Within HSE06, HgBe₃Te₃S (#160) is found to have a cell volume per atom of 23.1 Å³ per atom.

A neutral nickel vacancy defect (VNi) in intermetallic Zr₄CoNi (#97) (24-atom cell) was studied in HSE12s, where its electronic density of states near the Fermi level (within about 0.4 eV) equals 0.918 states/eV per atom.

The (1 1 0) facet of Ga₂NP (#26) (12.1 Å film) was studied in PET-OMAD-S (machine-learned potential), where its E_surf equals 0.74 J m-2.

The (112̄0) facet of hafnium vanadium aluminum carbide (Hf₃VAl₂C₂) (#156) (6.3 Å film) was studied in HSE06, where its work function φ equals 3.24 eV.

Within HSE06, Zn₃Cd₃S₄Se₂ (#1) is found to have a calculated largest Eg near the Fermi energy of 2.276 eV and a calculated energy gap between occupied and unoccupied states of 2.276 eV.

Bismuth-site silicon (SiBi) in nickel bismuth fluoride (NiBiF₅) (#15) (1 in 4) was studied in r²SCAN (remark: not the ground state), where its calculated largest Eg near the Fermi energy equals 1.809 eV and its calculated energy gap between occupied and unoccupied states equals 0.000 eV.

Within PET-OMat-S (machine-learned potential), intermetallic Hf₂ZrCo₃ (#123) is found to have a shear modulus (VRH average) of 53.85 GPa, a Hill Young's modulus EH of 142.7 GPa, an elastic tensor component C11 of 214.0 GPa, an elastic tensor component C12 of 89.95 GPa, an elastic tensor component C13 of 99.17 GPa and an elastic tensor component C33 of 222.2 GPa.

PuRu2Si2 (I4/mmm) was studied in mBEEF, where its calculated bandgap energy equals 0.00 eV.

The (1 0 0) facet of intermetallic TiRh₂Al (#139) (8.2 Å film) was studied in mBEEF, where its electronic density of states near the Fermi level (within about 0.2 eV) equals 0.673 states/eV per atom.

Within LDA, Fe6AlGaB (P-6) is found to have a net spin moment of 1.33 Bohr magnetons per atom.

Within MACE-MPA-0 (machine-learned potential), intermetallic Sc₅PtAu₄ (#123) is found to have a cell volume per atom of 19.4 Å³ per atom.

Within r²SCAN, a neutral boron-on-rhodium antisite (BRh) in magnesium rhodium boride (MgRh₃B) (#221) (35-atom cell, from the pure elements) is found to have an E_f of 0.38 eV.

A neutral Ga vacancy in YAu2GaAl (P4/nmm) (30-atom cell) was studied in r²SCAN+SOC, where its electronic density of states near the Fermi level (within about 0.4 eV) equals 0.427 states/eV per atom.

ordered ZnSn₀.₅Si₀.₅As₂ (#1) was studied in PET-OMat-S (machine-learned potential), where its cell volume per atom equals 24.4 Å³ per atom.

A neutral mercury vacancy defect (VHg) (site 1 of 4) in cadmium mercury telluride (CdHg₂Te₃) (#156) (36-atom cell, from the pure elements) was studied in PBEsol (remark: doubtful), where its E_f equals 1.56 eV.

Within HSE06, In4AlPSb4 (R3m) is found to have an electronic density of states near the Fermi level (within about 0.4 eV) of 0.034 states/eV per atom.

Within r²SCAN, a neutral iron vacancy defect (VFe) in iron cobalt silicide (FeCo₃Si₄) (#146) (32-atom cell, from the pure elements) is found to have an E_f of 0.64 eV.

The (1 1 0) facet of HgCd₂SSe₂ (#36) (12.8 Å film) was studied in r²SCAN+D3(BJ)-ATM, where its calculated bandgap energy equals 1.47 eV.

Within HSE06, Ta substituting for Bi in rhombohedral BiAlO3 (R3c) (1 in 8) (remark: doubtful: it includes the strain energy of another functional's geometry) is found to have a substitution energy E_sub of -0.04 eV.

Within SOGGA, a neutral yttrium vacancy defect (VY) in Mo₂YSi₂C (#123) (48-atom cell, from the pure elements) (remark: doubtful: it includes the strain energy of another functional's geometry) is found to have an E_f of 5.11 eV.

Within r²SCAN, the (010) surface of Ba2AgIn2 (C2/m) (7.8 Å film) (remark: doubtful: it includes the strain energy of another functional's geometry) is found to have an E_surf of 0.58 J m-2.

The (11-20) surface of Cd2STe (R3m) (6.5 Å film) was studied in r²SCAN, where its electron affinity χ equals 3.85 eV.

The (1 0 0) facet of cesium gold germanide (Cs₃AuGe₄) (#59) (7.1 Å film) was studied in r²SCAN+D3(BJ), where its electron affinity χ equals 1.25 eV.

Ru substituting for Fe in D019 Fe3Ge (P63/mmc) (1 in 18) was studied in r²SCAN, where its electronic density of states near the Fermi level (within about 0.4 eV) equals 0.540 states/eV per atom, its spin polarization around the Fermi energy equals -22.03 %, its total spin moment ms of the cell equals 41.4 μB and its maximum site-projected spin moment equals 2.550 μB.